Relaxed structures from a DFT study of the reaction N-H* + AlH3(NMe3) → N-AlH2(NMe3)* + H2 (first ligand exchange) on AlN(10-10), with one NH2 on each top Al and one H on each top N

They can include metastable forms, forms that only their symmetry keeps from distorting, and reference structures, such as a clean host or a free molecule. Many lattices were held, and may come from another functional. Learned potentials proposed many of the starting structures, and made any amorphous part.

A slab (49 Al, 3 C, 48 H and 61 N atoms), relaxed in r2SCAN+rVV10 with the first 72 atoms held:
161
Lattice="10.556 0 0 -4.6852 8.7729 0 0 0 32.5" pbc="T T F"
H 1.182 0.505 6
H 3.919 1.971 6
H 6.657 3.428 6
H -1.161 4.895 6
H 1.577 6.352 6
H 4.315 7.818 6
H 2.739 0.37 6.476
H 5.476 1.83 6.475
H 8.215 3.294 6.476
H 0.396 4.754 6.476
H 3.135 6.218 6.476
H 5.872 7.679 6.476
N 1.778 0.233 6.77
N 4.515 1.695 6.77
N 7.253 3.156 6.771
N -0.566 4.62 6.77
N 2.173 6.081 6.771
N 4.91 7.544 6.77
H 8.093 1.277 7.665
H 0.274 2.738 7.665
H 3.012 4.201 7.665
H 5.75 5.662 7.665
H -2.068 7.125 7.665
H 0.67 8.586 7.665
Al 1.391 0.721 8.49
Al 4.128 2.183 8.49
Al 6.866 3.645 8.49
Al -0.952 5.107 8.49
Al 1.786 6.569 8.49
Al 4.524 8.031 8.49
N 8.298 0.921 8.607
N 0.48 2.384 8.607
N 3.218 3.846 8.607
N 5.956 5.308 8.607
N -1.863 6.77 8.607
N 0.875 8.232 8.607
N 3.023 0.95 9.423
N 5.761 2.412 9.423
N -2.057 3.875 9.423
N 0.681 5.337 9.423
N 3.418 6.799 9.423
N -4.4 8.261 9.423
Al 6.633 0.752 9.457
Al 9.371 2.214 9.457
Al 1.553 3.676 9.457
Al 4.29 5.138 9.457
Al 7.028 6.6 9.457
Al -0.79 8.062 9.457
Al 0.003 0.001 11.213
N 6.924 0.212 11.232
Al 2.741 1.463 11.213
N -0.894 1.674 11.232
Al 5.479 2.925 11.213
N 1.843 3.136 11.232
Al -2.339 4.387 11.213
N 4.581 4.598 11.232
Al 0.398 5.849 11.213
N -3.237 6.06 11.232
Al 3.136 7.311 11.213
N -0.499 7.522 11.232
Al 5.278 0.001 12.131
N 1.648 0.213 12.116
Al 8.016 1.463 12.131
N 4.386 1.676 12.116
Al 0.198 2.925 12.131
N 7.124 3.138 12.116
Al 2.936 4.387 12.131
N -0.694 4.6 12.116
Al 5.673 5.849 12.131
N 2.043 6.062 12.116
Al -2.145 7.311 12.131
N 4.781 7.524 12.116
Al 1.371 0.73 13.907
N 8.293 0.945 13.916
Al 4.107 2.193 13.906
N 0.474 2.402 13.919
Al 6.845 3.655 13.908
N 3.213 3.866 13.918
Al -0.974 5.119 13.905
N 5.953 5.329 13.919
Al 1.765 6.578 13.905
N -1.869 6.792 13.917
Al 4.503 8.045 13.903
N 0.87 8.253 13.92
Al 6.65 0.731 14.816
N 3.021 0.942 14.807
Al 9.382 2.193 14.82
N 5.752 2.404 14.81
Al 1.563 3.654 14.814
N -2.065 3.868 14.807
Al 4.306 5.122 14.811
N 0.669 5.326 14.799
Al -3.512 6.581 14.821
N 3.415 6.795 14.793
Al -0.777 8.037 14.819
N 6.147 8.253 14.802
Al 10.539 0.023 16.577
N 6.93 0.22 16.603
Al 2.728 1.468 16.587
N 9.648 1.674 16.609
Al 5.464 2.943 16.586
N 1.848 3.126 16.605
Al -2.346 4.417 16.582
N 4.584 4.597 16.602
Al 0.412 5.876 16.585
N -3.23 6.066 16.611
Al 3.098 7.316 16.575
N -0.506 7.518 16.606
N 1.649 0.183 17.419
N 7.13 3.136 17.431
N -0.673 4.575 17.421
N 2.037 6.075 17.432
N 4.779 7.503 17.411
Al 8.01 1.455 17.544
N 4.405 1.635 17.456
Al 0.212 2.891 17.533
Al 2.912 4.42 17.455
Al 5.688 5.833 17.524
Al 0.624 8.716 17.516
Al -2.133 7.303 17.553
H 1.438 0.608 18.341
H 4.228 1.95 18.415
H 6.906 3.462 18.379
H -0.794 4.852 18.4
H 4.612 7.756 18.39
N 0.479 2.249 19.212
N 8.086 1.109 19.328
N 3.052 4.369 19.303
N 5.948 5.357 19.279
N -1.85 6.986 19.324
N 0.966 8.106 19.253
Al 1.984 6.281 19.36
H -0.33 1.779 19.609
H 4.021 4.434 19.615
H 6.905 5.51 19.59
H 6.22 0.03 19.737
H 8.247 0.222 19.794
H -1.144 6.406 19.764
H 0.084 7.998 19.754
H 2.599 3.695 19.919
H 8.108 1.851 20.015
H 0.96 2.735 19.959
H 5.357 5.821 19.965
H 3.291 6.992 20.048
H -2.513 7.278 20.03
H 0.731 5.553 20.112
H 3.197 0.889 20.53
H 4.373 2.207 20.773
C 3.591 1.61 21.254
H 1.09 0.957 21.646
N 2.521 2.481 21.711
H 4.06 1.046 22.082
H 3.787 4.104 22.095
H -0.218 6.65 22.154
C 1.47 1.704 22.349
H 0.646 2.362 22.636
C 3.024 3.511 22.606
H -0.614 7.022 22.667
H 2.207 4.178 22.891
H 1.832 1.182 23.254
H 3.47 3.085 23.524

A slab (49 Al, 3 C, 48 H and 61 N atoms), relaxed in r2SCAN+rVV10 with the first 72 atoms held:
161
Lattice="10.556 0 0 -4.6852 8.7729 0 0 0 32.5" pbc="T T F"
H 1.182 0.505 6
H 3.919 1.971 6
H 6.657 3.428 6
H -1.161 4.895 6
H 1.577 6.352 6
H 4.315 7.818 6
H 2.739 0.37 6.476
H 5.476 1.83 6.475
H 8.215 3.294 6.476
H 0.396 4.754 6.476
H 3.135 6.218 6.476
H 5.872 7.679 6.476
N 1.778 0.233 6.77
N 4.515 1.695 6.77
N 7.253 3.156 6.771
N -0.566 4.62 6.77
N 2.173 6.081 6.771
N 4.91 7.544 6.77
H 8.093 1.277 7.665
H 0.274 2.738 7.665
H 3.012 4.201 7.665
H 5.75 5.662 7.665
H -2.068 7.125 7.665
H 0.67 8.586 7.665
Al 1.391 0.721 8.49
Al 4.128 2.183 8.49
Al 6.866 3.645 8.49
Al -0.952 5.107 8.49
Al 1.786 6.569 8.49
Al 4.524 8.031 8.49
N 8.298 0.921 8.607
N 0.48 2.384 8.607
N 3.218 3.846 8.607
N 5.956 5.308 8.607
N -1.863 6.77 8.607
N 0.875 8.232 8.607
N 3.023 0.95 9.423
N 5.761 2.412 9.423
N -2.057 3.875 9.423
N 0.681 5.337 9.423
N 3.418 6.799 9.423
N -4.4 8.261 9.423
Al 6.633 0.752 9.457
Al 9.371 2.214 9.457
Al 1.553 3.676 9.457
Al 4.29 5.138 9.457
Al 7.028 6.6 9.457
Al -0.79 8.062 9.457
Al 0.003 0.001 11.213
N 6.924 0.212 11.232
Al 2.741 1.463 11.213
N -0.894 1.674 11.232
Al 5.479 2.925 11.213
N 1.843 3.136 11.232
Al -2.339 4.387 11.213
N 4.581 4.598 11.232
Al 0.398 5.849 11.213
N -3.237 6.06 11.232
Al 3.136 7.311 11.213
N -0.499 7.522 11.232
Al 5.278 0.001 12.131
N 1.648 0.213 12.116
Al 8.016 1.463 12.131
N 4.386 1.676 12.116
Al 0.198 2.925 12.131
N 7.124 3.138 12.116
Al 2.936 4.387 12.131
N -0.694 4.6 12.116
Al 5.673 5.849 12.131
N 2.043 6.062 12.116
Al -2.145 7.311 12.131
N 4.781 7.524 12.116
Al 1.371 0.733 13.908
N 8.301 0.949 13.914
Al 4.107 2.196 13.904
N 0.477 2.404 13.923
Al 6.845 3.656 13.908
N 3.213 3.868 13.92
Al -0.977 5.116 13.903
N 5.952 5.327 13.923
Al 1.769 6.574 13.911
N -1.875 6.789 13.914
Al 4.508 8.045 13.903
N 0.871 8.253 13.919
Al 6.66 0.731 14.804
N 3.021 0.943 14.808
Al -1.168 2.193 14.823
N 5.753 2.402 14.808
Al 1.565 3.665 14.822
N 8.49 3.865 14.812
Al 4.299 5.125 14.822
N 0.657 5.324 14.784
Al -3.513 6.578 14.823
N 3.426 6.803 14.784
Al -0.781 8.032 14.804
N -4.403 8.254 14.812
Al 10.539 0.016 16.586
N 6.945 0.221 16.59
Al 2.724 1.49 16.578
N 9.655 1.669 16.621
Al 5.462 2.951 16.578
N 1.852 3.141 16.618
Al -2.344 4.411 16.586
N 4.575 4.595 16.618
Al 0.437 5.868 16.586
N -3.226 6.065 16.621
Al 3.096 7.289 16.586
N -0.516 7.51 16.59
N 1.654 0.197 17.433
N 4.411 1.625 17.435
N 7.132 3.123 17.433
N -0.677 4.575 17.425
N 2.028 6.089 17.397
N 4.79 7.494 17.423
Al 0.619 8.725 17.419
Al 8.013 1.447 17.542
Al 0.217 2.896 17.529
Al 2.88 4.492 17.506
Al 5.688 5.817 17.528
Al -2.128 7.306 17.543
H 1.494 0.588 18.372
H 4.249 1.928 18.398
H 6.898 3.472 18.373
H -0.757 4.856 18.405
H 4.601 7.717 18.404
H 1.388 7.29 19.11
N 0.906 8.195 19.236
N 8.022 1.056 19.34
N 0.519 2.355 19.268
N 3.138 4.013 19.338
N 5.966 5.268 19.269
N -1.81 7.083 19.341
H 2.665 3.125 19.524
H 4.137 3.897 19.519
H -0.192 1.724 19.629
H 6.883 5.517 19.631
H 6.238 0.05 19.728
H 0.029 8.011 19.735
H 8.348 0.2 19.778
H -1.283 6.337 19.784
H 0.567 3.141 19.918
H 5.282 5.667 19.913
H 8.179 1.811 19.999
H -2.515 7.389 20.001
H 0.859 5.04 20.119
H 3.54 6.502 20.112
Al 2.38 5.444 20.64
H 3.226 2.313 21.486
H 4.751 3.237 21.475
H 1.815 6.46 21.844
C 3.847 3.014 22.045
N 3.098 4.259 22.301
H 1.271 3.234 22.52
H 4.862 5.384 22.518
H 4.135 2.547 22.996
C 1.894 3.927 23.09
C 3.958 5.165 23.089
H 1.337 4.847 23.27
H 3.409 6.092 23.263
H 2.179 3.457 24.041
H 4.235 4.695 24.041

A slab (49 Al, 3 C, 48 H and 61 N atoms), relaxed in r2SCAN+rVV10 with the first 72 atoms held:
161
Lattice="10.556 0 0 -4.6852 8.7729 0 0 0 32.5" pbc="T T F"
H 1.182 0.505 6
H 3.919 1.971 6
H 6.657 3.428 6
H -1.161 4.895 6
H 1.577 6.352 6
H 4.315 7.818 6
H 2.739 0.37 6.476
H 5.476 1.83 6.475
H 8.215 3.294 6.476
H 0.396 4.754 6.476
H 3.135 6.218 6.476
H 5.872 7.679 6.476
N 1.778 0.233 6.77
N 4.515 1.695 6.77
N 7.253 3.156 6.771
N -0.566 4.62 6.77
N 2.173 6.081 6.771
N 4.91 7.544 6.77
H 8.093 1.277 7.665
H 0.274 2.738 7.665
H 3.012 4.201 7.665
H 5.75 5.662 7.665
H -2.068 7.125 7.665
H 0.67 8.586 7.665
Al 1.391 0.721 8.49
Al 4.128 2.183 8.49
Al 6.866 3.645 8.49
Al -0.952 5.107 8.49
Al 1.786 6.569 8.49
Al 4.524 8.031 8.49
N 8.298 0.921 8.607
N 0.48 2.384 8.607
N 3.218 3.846 8.607
N 5.956 5.308 8.607
N -1.863 6.77 8.607
N 0.875 8.232 8.607
N 3.023 0.95 9.423
N 5.761 2.412 9.423
N -2.057 3.875 9.423
N 0.681 5.337 9.423
N 3.418 6.799 9.423
N -4.4 8.261 9.423
Al 6.633 0.752 9.457
Al 9.371 2.214 9.457
Al 1.553 3.676 9.457
Al 4.29 5.138 9.457
Al 7.028 6.6 9.457
Al -0.79 8.062 9.457
Al 0.003 0.001 11.213
N 6.924 0.212 11.232
Al 2.741 1.463 11.213
N -0.894 1.674 11.232
Al 5.479 2.925 11.213
N 1.843 3.136 11.232
Al -2.339 4.387 11.213
N 4.581 4.598 11.232
Al 0.398 5.849 11.213
N -3.237 6.06 11.232
Al 3.136 7.311 11.213
N -0.499 7.522 11.232
Al 5.278 0.001 12.131
N 1.648 0.213 12.116
Al 8.016 1.463 12.131
N 4.386 1.676 12.116
Al 0.198 2.925 12.131
N 7.124 3.138 12.116
Al 2.936 4.387 12.131
N -0.694 4.6 12.116
Al 5.673 5.849 12.131
N 2.043 6.062 12.116
Al -2.145 7.311 12.131
N 4.781 7.524 12.116
Al 1.369 0.731 13.906
N 8.294 0.944 13.918
Al 4.108 2.194 13.905
N 0.475 2.404 13.918
Al 6.847 3.656 13.906
N 3.213 3.868 13.917
Al -0.976 5.118 13.904
N 5.953 5.329 13.918
Al 1.765 6.582 13.904
N -1.868 6.792 13.918
Al 4.506 8.045 13.904
N 0.87 8.256 13.921
Al 6.65 0.732 14.823
N 3.015 0.943 14.804
Al -1.171 2.191 14.822
N 5.755 2.406 14.804
Al 1.565 3.656 14.812
N -2.064 3.866 14.808
Al 4.305 5.12 14.813
N 0.67 5.328 14.796
Al -3.511 6.579 14.822
N 3.415 6.795 14.797
Al -0.777 8.041 14.822
N -4.406 8.253 14.809
Al -0.01 0.019 16.588
N 6.93 0.217 16.611
Al 2.721 1.48 16.578
N 9.66 1.671 16.609
Al 5.47 2.949 16.578
N 1.846 3.141 16.602
Al -2.351 4.406 16.586
N 4.577 4.6 16.603
Al 0.38 5.873 16.569
N -3.231 6.061 16.608
Al 3.123 7.338 16.571
N -0.504 7.522 16.61
N 1.657 0.187 17.441
N 4.393 1.658 17.408
N 7.137 3.115 17.439
N -0.678 4.574 17.421
N 2.046 6.053 17.386
N 4.791 7.494 17.423
Al 0.214 2.895 17.532
Al 2.928 4.399 17.5
Al 5.691 5.818 17.532
Al 0.607 8.748 17.54
Al 8.026 1.438 17.558
Al -2.127 7.288 17.558
H 1.841 6.427 18.328
H 1.493 0.583 18.378
H 4.256 1.912 18.388
H 6.901 3.473 18.376
H -0.818 4.857 18.396
H 4.634 7.769 18.398
N 8.294 0.999 19.307
N 0.546 2.369 19.26
N 3.145 4.005 19.327
N 5.953 5.25 19.259
N -1.905 6.81 19.304
N 0.863 8.275 19.262
H 2.666 3.125 19.532
H 4.143 3.887 19.518
H -0.178 1.737 19.605
H 6.882 5.51 19.596
H 8.17 0.082 19.722
H -1.062 6.415 19.705
H 0.11 7.942 19.845
H 1.561 8.725 19.835
H 0.59 3.153 19.911
H 5.28 5.647 19.913
H 8.191 1.688 20.04
H -2.393 7.301 20.042
H 0.915 5.104 20.075
H 3.489 6.508 20.104
Al 2.405 5.428 20.711
H 3.534 2.221 21.286
H 4.983 3.26 21.314
C 4.111 2.929 21.883
H 1.893 6.259 22.039
N 3.278 4.09 22.248
H 1.524 2.932 22.364
H 4.97 5.297 22.573
H 4.458 2.412 22.787
C 2.104 3.605 23
C 4.083 4.97 23.119
H 1.489 4.463 23.275
H 3.483 5.841 23.384
H 2.421 3.062 23.9
H 4.395 4.429 24.022

A slab (49 Al, 3 C, 48 H and 61 N atoms), relaxed in r2SCAN+rVV10 with the first 72 atoms held:
161
Lattice="10.556 0 0 -4.6852 8.7729 0 0 0 32.5" pbc="T T F"
H 1.182 0.505 6
H 3.919 1.971 6
H 6.657 3.428 6
H -1.161 4.895 6
H 1.577 6.352 6
H 4.315 7.818 6
H 2.739 0.37 6.476
H 5.476 1.83 6.475
H 8.215 3.294 6.476
H 0.396 4.754 6.476
H 3.135 6.218 6.476
H 5.872 7.679 6.476
N 1.778 0.233 6.77
N 4.515 1.695 6.77
N 7.253 3.156 6.771
N -0.566 4.62 6.77
N 2.173 6.081 6.771
N 4.91 7.544 6.77
H 8.093 1.277 7.665
H 0.274 2.738 7.665
H 3.012 4.201 7.665
H 5.75 5.662 7.665
H -2.068 7.125 7.665
H 0.67 8.586 7.665
Al 1.391 0.721 8.49
Al 4.128 2.183 8.49
Al 6.866 3.645 8.49
Al -0.952 5.107 8.49
Al 1.786 6.569 8.49
Al 4.524 8.031 8.49
N 8.298 0.921 8.607
N 0.48 2.384 8.607
N 3.218 3.846 8.607
N 5.956 5.308 8.607
N -1.863 6.77 8.607
N 0.875 8.232 8.607
N 3.023 0.95 9.423
N 5.761 2.412 9.423
N -2.057 3.875 9.423
N 0.681 5.337 9.423
N 3.418 6.799 9.423
N -4.4 8.261 9.423
Al 6.633 0.752 9.457
Al 9.371 2.214 9.457
Al 1.553 3.676 9.457
Al 4.29 5.138 9.457
Al 7.028 6.6 9.457
Al -0.79 8.062 9.457
Al 0.003 0.001 11.213
N 6.924 0.212 11.232
Al 2.741 1.463 11.213
N -0.894 1.674 11.232
Al 5.479 2.925 11.213
N 1.843 3.136 11.232
Al -2.339 4.387 11.213
N 4.581 4.598 11.232
Al 0.398 5.849 11.213
N -3.237 6.06 11.232
Al 3.136 7.311 11.213
N -0.499 7.522 11.232
Al 5.278 0.001 12.131
N 1.648 0.213 12.116
Al 8.016 1.463 12.131
N 4.386 1.676 12.116
Al 0.198 2.925 12.131
N 7.124 3.138 12.116
Al 2.936 4.387 12.131
N -0.694 4.6 12.116
Al 5.673 5.849 12.131
N 2.043 6.062 12.116
Al -2.145 7.311 12.131
N 4.781 7.524 12.116
Al 1.365 0.729 13.9
N 8.296 0.943 13.918
Al 4.109 2.193 13.899
N 0.472 2.404 13.917
Al 6.851 3.658 13.9
N 3.213 3.869 13.917
Al -0.967 5.121 13.913
N 5.955 5.332 13.917
Al 1.765 6.58 13.916
N -1.868 6.79 13.918
Al 4.498 8.04 13.913
N 0.871 8.254 13.921
Al 6.658 0.721 14.817
N 3.018 0.933 14.786
Al 9.382 2.192 14.82
N 5.762 2.399 14.785
Al 1.554 3.669 14.803
N -2.062 3.869 14.806
Al 4.302 5.137 14.803
N 0.669 5.341 14.822
Al -3.51 6.582 14.82
N 3.405 6.803 14.822
Al -0.773 8.028 14.817
N -4.408 8.253 14.806
Al 2.702 1.491 16.537
Al 5.473 2.971 16.536
Al 10.533 0.014 16.582
N 6.923 0.205 16.62
N 9.646 1.666 16.612
N 1.828 3.138 16.581
Al -2.339 4.416 16.581
N 4.59 4.613 16.581
N -3.219 6.07 16.612
N -0.491 7.52 16.62
Al 0.449 5.87 16.65
Al 3.087 7.28 16.65
N 1.654 0.199 17.41
N 4.377 1.69 17.35
N 7.13 3.124 17.409
Al 2.918 4.421 17.427
N -0.681 4.567 17.428
N 4.798 7.494 17.427
Al 5.269 0.018 17.454
Al 8.009 1.447 17.544
Al 0.206 2.89 17.525
Al 5.699 5.823 17.524
Al -2.125 7.308 17.546
N 2.046 6.054 17.559
H 4.202 2.019 18.301
H 1.508 0.59 18.351
H 6.886 3.463 18.35
H -0.763 4.839 18.414
H 4.617 7.71 18.414
N 0.527 2.308 19.245
N 3.14 4.011 19.244
N 6.002 5.236 19.245
N 8.023 1.047 19.327
N -1.796 7.066 19.325
N 5.282 0.005 19.358
H -0.13 1.614 19.591
H 2.63 3.187 19.559
H 4.11 3.976 19.557
H 6.944 5.396 19.591
H 4.316 0.011 19.694
H 8.085 0.116 19.73
H 5.839 0.8 19.685
H -1.045 6.511 19.726
H 0.734 4.957 19.835
Al 2.215 5.734 19.826
H 3.675 6.55 19.837
H 0.533 3.081 19.909
H 5.357 5.665 19.909
H 1.04 7.93 19.873
H 8.338 1.716 20.018
H -2.519 7.177 20.023
H 1.505 7.03 20.614
H 2.692 3.093 21.836
H 4.238 3.975 21.825
N 2.527 5.181 22.034
H 0.645 4.267 22.214
H 4.272 6.335 22.214
C 3.244 3.925 22.277
H 0.655 6.023 22.434
H 2.757 7.22 22.436
C 1.196 5.101 22.65
C 3.274 6.284 22.651
H 3.357 3.74 23.356
H 1.277 4.96 23.738
H 3.356 6.141 23.738

A slab (49 Al, 3 C, 48 H and 61 N atoms), relaxed in r2SCAN+rVV10 with the first 72 atoms held:
161
Lattice="10.556 0 0 -4.6852 8.7729 0 0 0 32.5" pbc="T T F"
H 1.182 0.505 6
H 3.919 1.971 6
H 6.657 3.428 6
H -1.161 4.895 6
H 1.577 6.352 6
H 4.315 7.818 6
H 2.739 0.37 6.476
H 5.476 1.83 6.475
H 8.215 3.294 6.476
H 0.396 4.754 6.476
H 3.135 6.218 6.476
H 5.872 7.679 6.476
N 1.778 0.233 6.77
N 4.515 1.695 6.77
N 7.253 3.156 6.771
N -0.566 4.62 6.77
N 2.173 6.081 6.771
N 4.91 7.544 6.77
H 8.093 1.277 7.665
H 0.274 2.738 7.665
H 3.012 4.201 7.665
H 5.75 5.662 7.665
H -2.068 7.125 7.665
H 0.67 8.586 7.665
Al 1.391 0.721 8.49
Al 4.128 2.183 8.49
Al 6.866 3.645 8.49
Al -0.952 5.107 8.49
Al 1.786 6.569 8.49
Al 4.524 8.031 8.49
N 8.298 0.921 8.607
N 0.48 2.384 8.607
N 3.218 3.846 8.607
N 5.956 5.308 8.607
N -1.863 6.77 8.607
N 0.875 8.232 8.607
N 3.023 0.95 9.423
N 5.761 2.412 9.423
N -2.057 3.875 9.423
N 0.681 5.337 9.423
N 3.418 6.799 9.423
N -4.4 8.261 9.423
Al 6.633 0.752 9.457
Al 9.371 2.214 9.457
Al 1.553 3.676 9.457
Al 4.29 5.138 9.457
Al 7.028 6.6 9.457
Al -0.79 8.062 9.457
Al 0.003 0.001 11.213
N 6.924 0.212 11.232
Al 2.741 1.463 11.213
N -0.894 1.674 11.232
Al 5.479 2.925 11.213
N 1.843 3.136 11.232
Al -2.339 4.387 11.213
N 4.581 4.598 11.232
Al 0.398 5.849 11.213
N -3.237 6.06 11.232
Al 3.136 7.311 11.213
N -0.499 7.522 11.232
Al 5.278 0.001 12.131
N 1.648 0.213 12.116
Al 8.016 1.463 12.131
N 4.386 1.676 12.116
Al 0.198 2.925 12.131
N 7.124 3.138 12.116
Al 2.936 4.387 12.131
N -0.694 4.6 12.116
Al 5.673 5.849 12.131
N 2.043 6.062 12.116
Al -2.145 7.311 12.131
N 4.781 7.524 12.116
Al 1.371 0.733 13.907
N 8.302 0.948 13.914
Al 4.107 2.196 13.904
N 0.477 2.404 13.923
Al 6.845 3.656 13.907
N 3.213 3.868 13.92
Al -0.976 5.116 13.903
N 5.952 5.327 13.923
Al 1.769 6.574 13.911
N -1.875 6.788 13.914
Al 4.508 8.044 13.903
N 0.871 8.253 13.919
Al 6.66 0.731 14.804
N 3.021 0.942 14.807
Al -1.168 2.192 14.823
N 5.753 2.401 14.807
Al 1.565 3.665 14.822
N 8.49 3.865 14.812
Al 4.299 5.126 14.822
N 0.658 5.324 14.785
Al -3.513 6.578 14.823
N 3.425 6.803 14.785
Al -0.781 8.031 14.804
N -4.403 8.254 14.812
Al 10.539 0.016 16.586
N 6.945 0.22 16.59
Al 2.724 1.49 16.577
N 9.655 1.669 16.621
Al 5.463 2.952 16.578
N 1.852 3.141 16.618
Al -2.344 4.41 16.586
N 4.575 4.595 16.618
Al 0.438 5.867 16.587
N -3.226 6.064 16.621
Al 3.096 7.288 16.587
N -0.515 7.51 16.59
N 1.654 0.197 17.432
N 4.412 1.624 17.434
N 7.132 3.123 17.433
N -0.677 4.574 17.426
N 2.029 6.088 17.399
N 4.791 7.494 17.423
Al 0.62 8.725 17.418
Al 8.012 1.447 17.542
Al 0.218 2.895 17.529
Al 2.881 4.491 17.507
Al 5.689 5.817 17.527
Al -2.128 7.306 17.541
H 1.494 0.589 18.37
H 4.249 1.927 18.396
H 6.897 3.473 18.372
H -0.757 4.855 18.407
H 4.602 7.717 18.405
H 1.384 7.304 19.131
N 0.896 8.206 19.24
N 8.017 1.06 19.342
N 0.521 2.353 19.268
N 3.142 4.009 19.338
N 5.966 5.268 19.27
N -1.81 7.09 19.341
H 2.67 3.12 19.524
H 4.142 3.892 19.515
H -0.192 1.726 19.632
H 6.88 5.527 19.635
H 6.218 0.069 19.734
H 0.011 8.02 19.726
H 8.345 0.205 19.781
H -1.301 6.335 19.791
H 0.577 3.14 19.916
H 5.276 5.664 19.91
H 8.179 1.817 19.996
H -2.515 7.41 19.994
H 0.865 5.025 20.13
H 3.545 6.497 20.112
Al 2.385 5.442 20.641
H 3.275 2.331 21.496
H 4.784 3.282 21.478
H 1.814 6.466 21.836
C 3.885 3.046 22.051
N 3.115 4.278 22.302
H 1.308 3.221 22.522
H 4.861 5.429 22.521
H 4.183 2.589 23.003
C 1.914 3.931 23.089
C 3.958 5.201 23.089
H 1.338 4.842 23.256
H 3.396 6.121 23.256
H 2.203 3.476 24.046
H 4.238 4.738 24.045

A slab (49 Al, 3 C, 48 H and 61 N atoms), relaxed in r2SCAN+rVV10 with the first 72 atoms held:
161
Lattice="10.556 0 0 -4.6852 8.7729 0 0 0 32.5" pbc="T T F"
H 1.182 0.505 6
H 3.919 1.971 6
H 6.657 3.428 6
H -1.161 4.895 6
H 1.577 6.352 6
H 4.315 7.818 6
H 2.739 0.37 6.476
H 5.476 1.83 6.475
H 8.215 3.294 6.476
H 0.396 4.754 6.476
H 3.135 6.218 6.476
H 5.872 7.679 6.476
N 1.778 0.233 6.77
N 4.515 1.695 6.77
N 7.253 3.156 6.771
N -0.566 4.62 6.77
N 2.173 6.081 6.771
N 4.91 7.544 6.77
H 8.093 1.277 7.665
H 0.274 2.738 7.665
H 3.012 4.201 7.665
H 5.75 5.662 7.665
H -2.068 7.125 7.665
H 0.67 8.586 7.665
Al 1.391 0.721 8.49
Al 4.128 2.183 8.49
Al 6.866 3.645 8.49
Al -0.952 5.107 8.49
Al 1.786 6.569 8.49
Al 4.524 8.031 8.49
N 8.298 0.921 8.607
N 0.48 2.384 8.607
N 3.218 3.846 8.607
N 5.956 5.308 8.607
N -1.863 6.77 8.607
N 0.875 8.232 8.607
N 3.023 0.95 9.423
N 5.761 2.412 9.423
N -2.057 3.875 9.423
N 0.681 5.337 9.423
N 3.418 6.799 9.423
N -4.4 8.261 9.423
Al 6.633 0.752 9.457
Al 9.371 2.214 9.457
Al 1.553 3.676 9.457
Al 4.29 5.138 9.457
Al 7.028 6.6 9.457
Al -0.79 8.062 9.457
Al 0.003 0.001 11.213
N 6.924 0.212 11.232
Al 2.741 1.463 11.213
N -0.894 1.674 11.232
Al 5.479 2.925 11.213
N 1.843 3.136 11.232
Al -2.339 4.387 11.213
N 4.581 4.598 11.232
Al 0.398 5.849 11.213
N -3.237 6.06 11.232
Al 3.136 7.311 11.213
N -0.499 7.522 11.232
Al 5.278 0.001 12.131
N 1.648 0.213 12.116
Al 8.016 1.463 12.131
N 4.386 1.676 12.116
Al 0.198 2.925 12.131
N 7.124 3.138 12.116
Al 2.936 4.387 12.131
N -0.694 4.6 12.116
Al 5.673 5.849 12.131
N 2.043 6.062 12.116
Al -2.145 7.311 12.131
N 4.781 7.524 12.116
Al 1.369 0.731 13.906
N 8.294 0.944 13.918
Al 4.108 2.194 13.906
N 0.475 2.404 13.919
Al 6.847 3.656 13.906
N 3.214 3.867 13.917
Al -0.976 5.117 13.903
N 5.953 5.329 13.919
Al 1.765 6.582 13.904
N -1.868 6.792 13.918
Al 4.507 8.045 13.903
N 0.87 8.256 13.921
Al 6.65 0.733 14.821
N 3.016 0.944 14.805
Al -1.17 2.191 14.822
N 5.754 2.406 14.806
Al 1.566 3.656 14.814
N -2.064 3.866 14.808
Al 4.305 5.119 14.814
N 0.67 5.327 14.794
Al -3.511 6.578 14.822
N 3.416 6.794 14.794
Al -0.777 8.041 14.821
N -4.405 8.253 14.809
Al -0.009 0.019 16.588
N 6.931 0.218 16.609
Al 2.723 1.481 16.58
N 9.661 1.671 16.609
Al 5.47 2.948 16.58
N 1.847 3.141 16.605
Al -2.351 4.406 16.587
N 4.576 4.599 16.606
Al 0.379 5.872 16.566
N -3.232 6.06 16.609
Al 3.125 7.338 16.566
N -0.505 7.521 16.608
N 1.657 0.187 17.441
N 4.395 1.655 17.415
N 7.138 3.115 17.44
N -0.678 4.574 17.421
N 2.046 6.054 17.379
N 4.791 7.494 17.421
Al 0.215 2.895 17.534
Al 2.927 4.402 17.507
Al 5.69 5.818 17.533
Al 0.609 8.745 17.537
Al 8.027 1.438 17.558
Al -2.127 7.288 17.557
H 1.835 6.446 18.313
H 1.493 0.581 18.379
H 4.254 1.917 18.393
H 6.902 3.471 18.378
H -0.815 4.857 18.396
H 4.632 7.767 18.396
N 0.883 8.232 19.248
N 8.295 0.994 19.305
N 0.541 2.368 19.263
N 3.129 4.032 19.341
N 5.949 5.252 19.263
N -1.908 6.816 19.305
H 4.124 3.918 19.546
H -0.185 1.736 19.601
H 2.649 3.154 19.555
H 6.876 5.515 19.6
H 8.163 0.075 19.713
H -1.071 6.409 19.708
H 0.117 7.921 19.828
H 1.564 8.699 19.829
H 0.581 3.15 19.916
H 5.274 5.652 19.913
H 8.18 1.678 20.042
H -2.393 7.313 20.041
H 0.875 5.11 20.08
H 3.493 6.533 20.079
Al 2.351 5.52 20.691
H 4.799 3.307 21.445
H 3.297 2.345 21.45
H 1.811 6.467 21.933
C 3.904 3.054 22.016
N 3.125 4.274 22.301
H 1.326 3.197 22.497
H 4.864 5.432 22.549
H 4.21 2.577 22.956
C 1.931 3.892 23.083
C 3.967 5.175 23.115
H 1.35 4.792 23.29
H 3.402 6.083 23.324
H 2.23 3.406 24.021
H 4.259 4.679 24.05
